[mBEEF] As4BeCdSn2 (I-42m, #121), magnesium substituting for beryllium, 1 in 5 (remark: doubtful: it includes the strain energy of another functional's geometry): substitution energy = -0.35 eV
[PET-OMat-S (machine-learned potential)] BaYBSe4 (P21/m), Cl substituting for Se (site 1 of 3), 1 in 16: substitution energy = -0.60 eV
[DFT-LDA] Nb5Se4 (I4/m, #87), bromine substituting for selenium, 1 in 12 (remark: doubtful: it includes the strain energy of another functional's geometry): substitution energy = 1.21 eV
[PET-OMat-S (machine-learned potential)] C3HfNbTa (P4mm, #99), titanium substituting for tantalum (site 2 of 2), 1 in 8: substitution energy = -0.64 eV
[GGA-PBEsol] PdSnF6 (P-31c), In substituting for Pd, 1 in 6: substitution energy = -5.15 eV
[r²SCAN] Ag3Cu2 (I4/mmm), Ni substituting for Cu, 1 in 10: substitution energy = 0.29 eV
[GGA-PBEsol] SrZn11 (I41/amd), Cd substituting for Zn (site 1 of 3), 1 in 22: substitution energy = -0.02 eV
[r²SCAN] Cu6GaZn (P-6m2, #187), palladium substituting for copper (site 1 of 2), 1 in 18: substitution energy = -0.69 eV
[MACE-MPA-0 (machine-learned potential)] As2NiTb2 (P63/mmc, #194), silver substituting for nickel, 1 in 6: substitution energy = 1.01 eV
[PET-MAD-S 1.6 (machine-learned potential)] HfMoN4Zr2 (P3m1, #156), phosphorus substituting for nitrogen (next to 3 Hf and 3 Mo), 1 in 16: substitution energy = 1.86 eV
[vdW-DF2] chalcopyrite AlCuSe2, lithium substituting for aluminum, 1 in 8 (remark: doubtful: it includes the strain energy of another functional's geometry): substitution energy = 0.46 eV
[HSE] ZrReSe4, Bi substituting for Re in a sheet, 1 in 6 (remark: doubtful: it includes the strain energy of another functional's geometry): substitution energy = 0.23 eV